We ran HSE06 hybrid DFT on boron substituting for silicon next to carbon on the silicon site (BSi–CSi) in 3C-carborundum [F-43m, cubic] (3C polytype, charge 0, spin 1/2, about Cs symmetry, nucleus: C with 4 Si at 1.88 to 1.89 Å, 2.94 Å from the atom with the most spin, mean of 2 alike) and found that its ¹³C hyperfine tensor eigenvalue with the smallest absolute value is 10.5 MHz, its ¹³C hyperfine tensor eigenvalue with the second-largest absolute value is 10.7 MHz, its largest-magnitude principal component of the carbon-13 HFC tensor is 22.6 MHz and its core-polarization contribution to the ¹³C isotropic hyperfine coupling constant is -4.03 MHz.